DFT results

crystal  space group  functional  high-frequency dielectric constant  optical refractive index  double refraction  below-gap reflectance  electronic polarizability volume [Å³ per formula unit]
Cr2 F7  Imma, orthorhombic  HSE  2.45  1.56  0.023  0.048  9.35
K4BaU3O12  Im-3m  HSE  3.70  1.92  0.000  0.100  38.8